Relaxed structures from a DFT study of the reaction In(CH3)3(g) → In(CH3)2* + CH3* (dissociative adsorption; In(CH3)2 goes to the Si rest atom and CH3 to the Si adatom) at an adatom and the nearest rest atom (bare Si and bare Si) on clean Si(111)-2×2 with adatoms

They can include metastable forms and reference structures, such as a clean host or a free molecule. Learned potentials proposed many of the starting structures, and made any amorphous part.

A slab (C3H21InSi99), relaxed in r2SCAN+rVV10 with the first 36 atoms held:
124
Lattice="13.3149 0 0 6.6575 11.5311 0 0 0 30" pbc="T T F"
H 0 0 6
H 6.657 0 6
H 3.329 1.922 6
H 9.986 1.922 6
H 6.658 3.844 6
H 13.315 3.844 6
H 3.329 5.766 6
H 9.986 5.766 6
H 6.657 7.687 6
H 13.315 7.687 6
H 9.986 9.609 6
H 16.644 9.609 6
Si 0 0 7.49
Si 6.657 0 7.49
Si 3.329 1.922 7.49
Si 9.986 1.922 7.49
Si 6.658 3.844 7.49
Si 13.315 3.844 7.49
Si 3.329 5.766 7.49
Si 9.986 5.766 7.49
Si 6.657 7.687 7.49
Si 13.315 7.687 7.49
Si 9.986 9.609 7.49
Si 16.644 9.609 7.49
Si 2.219 0 8.275
Si 8.877 0 8.275
Si 5.548 1.922 8.275
Si 12.205 1.922 8.275
Si 2.219 3.844 8.275
Si 8.877 3.844 8.275
Si 5.548 5.766 8.275
Si 12.205 5.766 8.275
Si 8.877 7.687 8.275
Si 15.534 7.687 8.275
Si 5.548 9.609 8.275
Si 12.205 9.609 8.275
Si 2.215 0.006 10.637
Si 5.548 1.922 10.589
Si 12.21 1.922 10.636
Si 2.215 3.838 10.637
Si 8.874 3.851 10.637
Si 5.556 5.767 10.637
Si 12.205 5.765 10.589
Si 8.874 7.683 10.636
Si 15.532 7.692 10.636
Si 5.548 9.609 10.589
Si 12.213 9.608 10.637
Si 15.531 11.524 10.637
Si 4.45 0.02 11.394
Si 7.744 1.922 11.394
Si 4.45 3.824 11.394
Si 11.108 3.865 11.396
Si 14.4 5.766 11.396
Si 4.451 7.709 11.396
Si 11.108 7.666 11.396
Si 7.743 9.609 11.396
Si 17.766 11.51 11.396
Si 14.421 1.922 11.457
Si 7.769 5.769 11.457
Si 14.426 9.606 11.457
Si 4.474 0.062 13.746
Si 7.695 1.922 13.746
Si 4.474 3.781 13.746
Si 14.347 5.766 13.75
Si 11.135 7.62 13.749
Si 4.477 7.754 13.749
Si 7.69 9.61 13.749
Si 17.792 11.464 13.749
Si 14.416 1.923 13.831
Si 11.134 3.91 13.75
Si 7.771 5.773 13.831
Si 14.428 9.603 13.831
Si 9.989 1.921 14.18
Si 16.643 5.768 14.18
Si 9.985 9.606 14.18
Si 3.313 1.922 14.64
Si 6.665 3.857 14.64
Si 13.322 11.519 14.64
Si 0.003 0.006 14.662
Si 13.318 3.839 14.662
Si 9.98 5.766 14.662
Si 6.66 7.683 14.661
Si 13.318 7.694 14.662
Si 16.637 9.61 14.661
Si 9.992 1.929 16.453
Si 16.636 5.777 16.453
Si 9.981 9.609 16.453
Si 6.611 0.082 17.034
Si 3.419 1.925 17.033
Si 6.609 3.767 17.033
Si 13.236 3.975 17.067
Si 10.136 5.772 17.067
Si 13.24 7.558 17.067
Si 6.583 7.822 17.066
Si 16.794 9.61 17.066
Si 19.892 11.404 17.066
Si 8.944 0.097 17.585
Si 12.096 1.924 17.583
Si 8.943 3.753 17.586
Si 15.582 3.952 17.585
Si 5.431 5.779 17.585
Si 15.586 7.598 17.584
Si 8.93 7.784 17.583
Si 12.088 9.6 17.586
Si 8.922 11.429 17.586
Si 5.547 1.924 17.997
Si 12.205 5.768 18.189
Si 18.862 9.611 18.19
Si 9.983 1.924 18.864
Si 3.33 5.766 18.864
Si 9.986 9.614 18.864
H 7.614 0.061 20.679
H 2.892 1.042 20.697
In 5.539 1.924 20.742
H 2.896 2.814 20.69
H 7.624 3.779 20.696
H 6.086 4.66 20.715
H 12.731 10.718 20.731
C 6.618 0.047 21.128
C 3.372 1.929 21.118
C 6.621 3.8 21.127
H 3.18 1.933 22.194
H 6.723 3.954 22.204
H 13.396 11.431 22.204

A slab (C3H21InSi99), relaxed in r2SCAN+rVV10 with the first 36 atoms held:
124
Lattice="13.3149 0 0 6.6575 11.5311 0 0 0 30" pbc="T T F"
H 0 0 6
H 6.657 0 6
H 3.329 1.922 6
H 9.986 1.922 6
H 6.658 3.844 6
H 13.315 3.844 6
H 3.329 5.766 6
H 9.986 5.766 6
H 6.657 7.687 6
H 13.315 7.687 6
H 9.986 9.609 6
H 16.644 9.609 6
Si 0 0 7.49
Si 6.657 0 7.49
Si 3.329 1.922 7.49
Si 9.986 1.922 7.49
Si 6.658 3.844 7.49
Si 13.315 3.844 7.49
Si 3.329 5.766 7.49
Si 9.986 5.766 7.49
Si 6.657 7.687 7.49
Si 13.315 7.687 7.49
Si 9.986 9.609 7.49
Si 16.644 9.609 7.49
Si 2.219 0 8.275
Si 8.877 0 8.275
Si 5.548 1.922 8.275
Si 12.205 1.922 8.275
Si 2.219 3.844 8.275
Si 8.877 3.844 8.275
Si 5.548 5.766 8.275
Si 12.205 5.766 8.275
Si 8.877 7.687 8.275
Si 15.534 7.687 8.275
Si 5.548 9.609 8.275
Si 12.205 9.609 8.275
Si 2.215 0.006 10.637
Si 5.548 1.922 10.589
Si 12.212 1.922 10.637
Si 2.215 3.838 10.638
Si 8.874 3.85 10.637
Si 5.555 5.766 10.637
Si 12.205 5.766 10.586
Si 8.874 7.682 10.637
Si 15.531 7.693 10.637
Si 5.548 9.609 10.586
Si 12.213 9.608 10.638
Si 15.531 11.525 10.637
Si 4.45 0.02 11.395
Si 7.743 1.922 11.395
Si 4.45 3.823 11.394
Si 11.109 3.866 11.395
Si 14.399 5.766 11.395
Si 4.451 7.71 11.394
Si 11.109 7.665 11.394
Si 7.741 9.609 11.394
Si 17.767 11.509 11.394
Si 1.109 1.922 11.459
Si 7.768 5.767 11.459
Si 14.425 9.608 11.459
Si 4.472 0.059 13.747
Si 7.698 1.922 13.747
Si 4.473 3.784 13.747
Si 11.135 3.911 13.747
Si 14.346 5.766 13.746
Si 11.135 7.619 13.746
Si 4.477 7.755 13.746
Si 7.689 9.609 13.746
Si 17.793 11.463 13.746
Si 14.418 1.922 13.835
Si 7.77 5.771 13.836
Si 14.428 9.604 13.835
Si 9.994 1.921 14.179
Si 16.64 5.772 14.178
Si 9.982 9.602 14.179
Si 3.318 1.922 14.643
Si 6.663 3.853 14.643
Si 13.32 11.522 14.643
Si 0.003 0.005 14.661
Si 13.318 3.839 14.661
Si 9.981 5.765 14.661
Si 6.66 7.683 14.66
Si 13.318 7.693 14.661
Si 16.638 9.61 14.661
Si 9.99 1.927 16.448
Si 16.639 5.774 16.448
Si 9.983 9.61 16.449
Si 6.614 0.077 17.042
Si 3.415 1.925 17.041
Si 6.612 3.77 17.041
Si 13.238 3.974 17.066
Si 10.136 5.77 17.065
Si 13.24 7.558 17.065
Si 6.583 7.821 17.064
Si 16.794 9.61 17.065
Si 19.893 11.403 17.065
Si 8.951 0.104 17.586
Si 12.095 1.924 17.581
Si 8.95 3.745 17.587
Si 15.585 3.961 17.586
Si 5.422 5.781 17.585
Si 15.588 7.596 17.581
Si 8.93 7.784 17.579
Si 12.08 9.597 17.587
Si 8.925 11.42 17.588
Si 5.547 1.923 18.009
Si 12.205 5.767 18.188
Si 5.547 9.61 18.191
Si 9.982 1.923 18.876
Si 3.33 5.765 18.876
Si 9.986 9.612 18.875
In 5.549 1.928 20.732
H 8.167 1.042 20.839
H 3.469 3.75 20.85
H 5.023 4.643 20.847
H 11.668 10.748 20.848
H 3.462 0.115 20.888
H 8.162 2.834 20.852
C 4.482 0.072 21.273
C 7.696 1.934 21.257
C 4.481 3.79 21.259
H 7.829 1.925 22.34
H 4.416 3.904 22.343
H 11.1 11.486 22.358
